{"formula": "OH-terminated α-Al2O3(0001) with 15.3 bridging OH nm⁻²", "case": "band of the Si-O stretch of O bonded to two Al and Si (mixed with the skeletal bend at Si bonded to two C, N and O; one mode per cell) at the reacting site after the step O-H* + SiMe2(NMe2)2 → O-SiMe2(NMe2)* + HNMe2, simulation cell of 1.4 nm²", "xc": "DFT-PBEsol", "remark": "such values missed their lab check in r2SCAN+rVV10; the product may have lower forms", "harmonic wavenumber [cm⁻¹]": 896}
{"formula": "monoclinic indium gallium zinc oxide (InGaZnO4)", "sg": "P2/m, monoclinic", "case": "P replacing O (P_O), Ga and Zn ordered in rows, charge +2, spin 1/2, on the O site with 2 Ga and 2 Zn at a mean 2.03 Å, about C1 symmetry, nucleus: Ga with 4 O at 1.85 to 2.18 Å and 1 P at 2.32 Å, 2.32 Å from the atom with the most spin", "xc": "DD-PBE0 on HSE06 geometries", "remark": "this charge is never the stable one; the isotropic part lacks core polarization", "Fermi contact term for ⁶⁹Ga [MHz]": 19.6, "anisotropic part (A∥ − a_iso)/2 of the ⁶⁹Ga hyperfine interaction [MHz]": 8.58}